Simulation summary

When MnZrO3 (space group R3c) is calculated with MS2 (remark: doubtful: it includes the strain energy of another functional's geometry), the formation energy is -2.8 eV per atom.
We ran AM05 on CuCaAlSe3 (space group Cm) and found that its formation energy is -0.9 eV per atom.
When Hf3TiC3N (space group Amm2) is calculated with RPA@r²SCAN, the formation energy is -1.2 eV per atom.
We ran GGA-PBEsol on Ba2MnGa2O6 (space group R-3m) and found that its formation energy is -2.1 eV per atom.
We ran PET-MAD-S 1.6 (machine-learned potential) on Zn3SeTe2 (space group Cc) and found that its formation energy is -0.7 eV per atom.
We ran r²SCAN-L on YCo2Sb2 (space group I4/mmm) (remark: doubtful: it includes the strain energy of another functional's geometry) and found that its formation energy is -0.4 eV per atom.
When FrAgCu2S2 (space group C2/m) (C2/m ordering, 33% unlike pairs) is calculated with PET-MAD-S 1.6 (machine-learned potential) (remark: doubtful: it relaxed to a cell whose proportions differ from the given one's by over 8%), the formation energy is -0.6 eV per atom.
We ran r²SCAN on Ca2RuZnO6 (space group I4/m) and found that its formation energy is -2.0 eV per atom.